{"compound": "4H-carborundum", "system": "Si-O pair (Si_C–O_i), 4H polytype, charge +1, spin 1/2, on the quasi-cubic site of C, about C1 symmetry, nucleus: Si with 3 C at 1.85 to 1.90 Å, 1 O at 1.96 Å and 1 Si at 2.28 Å, 2.28 Å from the atom with the most spin", "method": "PBEsol on HSE06 geometries", "remark": "this charge is never the stable one", "Voronoi atomic spin population ρ [electrons]": 0.161}
{"compound": "o-hafnium(IV) oxide", "space_group": "Pca21", "system": "substitutional Ta on the Hf site, charge -1, spin 1, about C1 symmetry, nucleus: Hf with 7 O at 2.05 to 2.26 Å, 3.51 Å from the atom with the most spin", "method": "r2SCAN on HSE06 geometries", "remark": "the electron may be partly the host's own", "Voronoi atomic spin population ρ [electrons]": 0.009}